formula	case	theory	remark	result
Mo(CH₃)Br₃(ads) → MoBr₃(ads) + CH₃(ads) on Mo(110)	-	harmonic transition-state theory on rev-vdW-DF2	this method missed its lab check on barriers; the path may rise further; only an estimate, as no saddle converged; a reactant or product has no intact minimum; further bonds break past the saddle	base-10 logarithm of the forward reaction rate constant in s⁻¹ at 200 °C 11.9; base-10 logarithm of the forward reaction rate constant in s⁻¹ at 300 °C 12.0; base-10 logarithm of the forward reaction rate constant in s⁻¹ at 400 °C 12.0
the reaction Ti(N(CH3)2)2(Cp)* → Ti(N(CH3)2)2* + (Cp)* on Si-terminated TiSi(210) (axes b < c < a)	-	harmonic transition-state theory on r²SCAN+rVV10//rev-vdW-DF2	the same calculation in rev-vdW-DF2 missed its lab check on barriers; the saddle has no imaginary mode on a rigid slab; the surface itself rearranges; DFT didn't follow the whole path	base-10 logarithm of the forward reaction rate constant in s⁻¹ at 200 °C 5.3; base-10 logarithm of the forward reaction rate constant in s⁻¹ at 300 °C 6.9; base-10 logarithm of the forward reaction rate constant in s⁻¹ at 400 °C 7.9; lg(k_rev/s⁻¹) at 300 °C, site-normalised, unit coverages 8.5
H₂* + F* -> HF* + H* step on the Ru(0001) slab	-	harmonic transition-state theory on optB88-vdW//rev-vdW-DF2	the same calculation in rev-vdW-DF2 missed its lab check on barriers	log10(kf/s⁻¹) at 200 °C, per site at unit coverages 8.0; log10(kf/s⁻¹) at 300 °C, per site at unit coverages 8.8; log10(kf/s⁻¹) at 400 °C, per site at unit coverages 9.3; lg(k_rev/s⁻¹) at 300 °C, site-normalised, unit coverages 9.7
reaction Ru(Me-amd)2(CO)* → Ru(Me-amd)(CO)* + Me-amd* on Ru/Si-terminated CsCl-type RuSi(110)	Me-amd: N,N'-dimethylacetamidinate	harmonic transition-state theory on optB88-vdW//rev-vdW-DF2	the same calculation in rev-vdW-DF2 missed its lab check on barriers	base-10 logarithm of the forward reaction rate constant in s⁻¹ at 200 °C 7.3; base-10 logarithm of the forward reaction rate constant in s⁻¹ at 300 °C 8.3; base-10 logarithm of the forward reaction rate constant in s⁻¹ at 400 °C 9.0; lg(k_rev/s⁻¹) at 300 °C, site-normalised, unit coverages 4.9